With r2SCAN+rVV10, we obtain for AuSn2SiAs3 in P-1 a density of 6.71 g/cm³, an energy above competing phases of 140 meV/atom, a cohesive energy of 3.52 eV/atom and a states at Fermi level of 0.18 per eV per atom.